Computed values

| compound | functional | remark | E_c − E_F at the interface [eV] | E_F − E_v at the interface [eV] |
|---|---|---|---|---|
| TiAl3 on 6H-SiC(0001) | r²SCAN with HSE06 band edges | this method failed its lab check | 1.28 | 1.63 |